Simulation summary

| Compound | Case | Method | Remark | Transition-state energy (relative to the separated reactants) [eV] | Activation barrier (from the adsorbed state) [eV] | Reaction energy (from the separated reactants to the adsorbed products) [eV] |
|---|---|---|---|---|---|---|
| dehydrated amorphous SiO₂ with 1.4 free OH groups per nm² and strained, exposed Si atoms | reaction MoCl5 → MoCl4* + Cl* at a full inhibitor layer of butanethiol (bound by BuSH → C4H9S* + H*; 0.7 per nm²), 1.45 nm² cell | optB88-vdW//r2SCAN+rVV10 | not checked against measurements; one patch of a glass that a learned potential made; the slab has a lower form | -0.05 | 0.93 | -1.26 |